First-principles data

Sb1 Sr2 (I4/mmm, #139) by DFT (PBEsol) -> calculated band gap 0.00 eV
ordered ZnS0.6Te0.4 (C2, #5), under uniaxial strain of -1.5% in the [010] direction by hybrid DFT (HSE06) -> calculated band gap 2.51 eV
Ag1 Au2 Cu1 Sc2 (I4/mmm, #139) by HISS -> calculated band gap 0.00 eV
Ba1 Ni1 O2 (Cmcm, #63) by DFT (LDA) -> calculated band gap 0.21 eV
Cr1 Cu1 Ga2 Rh4 (P4/mmm, #123), 10 GPa by hybrid DFT (HSE06) -> calculated band gap 0.00 eV
Ga7 N4 P2 Sb1 (R3m, #160) by DFT (PBEsol) -> calculated band gap 0.00 eV
cubic manganese hexafluorozirconate, +0.5% equibiaxial strain in (001) by hybrid DFT (HSE06) -> calculated band gap 5.77 eV
TaWNi (Ima2) by HISS -> calculated band gap 0.00 eV
Cu1 Mg1 Zr4 (P4/mmm, #123) by HISS -> calculated band gap 0.00 eV
MgZnO2 (P-4m2), at 1.5 GPa by QSGW -> calculated band gap 5.61 eV; vs experimental value: Mg0.5Zn0.5O (alloy): band gap 4.5 eV (film, metastable solid solution)
At1 Br1 Hf2 N2 (C2/c, #15) by HSE06+D3(BJ) -> calculated band gap 2.88 eV
indium(III) nitride (InN) (F-43m, #216), -1.2% equibiaxial strain in (001) by DFT (LDA) -> calculated band gap 0.00 eV; vs experimental value: unstrained InN (zincblende, F-43m): band gap 0.61 eV (direct)
Hf2InC (R3m) by hybrid DFT (HSE06) -> calculated band gap 0.00 eV; vs experimental value: Hf2InC (211 MAX phase, P63/mmc): band gap 0 eV (a metal, no gap)
Hf1 Ir1 (P4/mmm, #123) by HSE12s -> calculated band gap 0.00 eV
CuAl3 (Pm-3n) by HSE12s -> calculated band gap 0.00 eV
yttrium oxytelluride (Y2O2Te) (I4/mmm, #139) by SCAN0 -> calculated band gap 2.57 eV